Computed values

When Ta<sub>4</sub>Ti<sub>3</sub>W [P4/mmm] is calculated with r2SCAN-L, the electronic DOS in a window of about ±0.2 eV centered on the Fermi energy is 1.783 states/eV per atom.

When Mg<sub>2</sub>Mn<sub>2</sub>S<sub>3</sub>Te [R3m] is calculated with r²SCAN, the volume is 24.9 Å^3/atom.

When Hf2Zr3N4 [P-3m1] is calculated with r²SCAN, the volume is 13.2 Å^3/atom.

When C6H4N2O [P21/c] is calculated with rVV10 (remark: doubtful), the harmonic mean of the directional hole effective masses is 4.830 m₀.

When RuCoAg<sub>2</sub>Al<sub>6</sub> [P3m1] (on the lattice of RuCoCu2Al6) is calculated with GGA-PBEsol, the c<sub>33</sub> is 360.2 GPa, the c<sub>44</sub> is 76.95 GPa, the Poisson's ratio (Voigt–Reuss–Hill average) is 0.303, the polycrystalline longitudinal elastic wave velocity v<sub>l</sub> is 6.892 km/s, the transverse sound velocity v<sub>t</sub> of the polycrystalline aggregate is 3.666 km/s and the elastic Debye temperature θ<sub>D</sub> is 500.9 K.

When ZrNbSi [P-62m] is calculated with PBEsol+DMFT, the largest local d moment surviving at long times in the paramagnet is 0.203 μB, the largest instantaneous d-shell moment m<sub>inst</sub> is 1.761 μB and the quasiparticle mass enhancement 1/Z is 1.116.

When Hf3CrN4 [R-3m] is calculated with WC, the electronic DOS in a window of about ±0.2 eV centered on the Fermi energy is 0.263 states/eV per atom, the spin polarisation near the Fermi level is -22.60 % and the largest local spin magnetic moment μ<sub>spin</sub> is 1.997 μB.

When Y<sub>3</sub>ScO<sub>6</sub> [R3] (+0.8% uniaxial strain along [0001]) is calculated with PET-OMAD-S (machine-learned potential), the E(ε) − E(0) is 0.381 meV/atom and the uniaxial normal stress (compression negative) is 1.224 GPa.

When La<sub>2</sub>Au<sub>6</sub>Zn [P-3m1] is calculated with r²SCAN, the bulk elastic modulus is 95 GPa.

We ran PBEsol+DMFT on Rb<sub>2</sub>FeF<sub>5</sub> [P4/mmm] (-3% uniaxial strain along [001]) and found that its largest local d moment surviving at long times in the paramagnet is 4.790 μB and its largest instantaneous d-shell moment m<sub>inst</sub> is 4.809 μB.

We ran DFT-LDA on Fe6C3N2 [R-3m] and found that its electronic DOS in a window of about ±0.4 eV centered on the Fermi energy is 0.888 states/eV per atom.

We ran r²SCAN on Ba<sub>2</sub>MnNbO<sub>6</sub> [Fm-3m] (no spin) and found that its volume is 12.7 Å^3/atom.

We ran revM06 on Cu2ZnSnS4 [I-4] (-3.6% uniaxial strain along [110], other dimensions held) and found that its calculated band gap is 3.21 eV.

When Sn2MnTe4 [C2/m] (spins parallel) is calculated with r²SCAN, the magnetic moment is 0.57 μB per atom.

We ran PBEsol+DMFT on CoMn<sub>3</sub> [P4/nmm] and found that its largest local d moment surviving at long times in the paramagnet is 0.649 μB, its largest instantaneous d-shell moment m<sub>inst</sub> is 2.146 μB and its quasiparticle mass enhancement 1/Z is 1.733.

We ran PET-MAD-S 1.6 (machine-learned potential) on KAt [F-43m] and found that its total energy with respect to the NaCl-type structure is 167.4 meV/atom.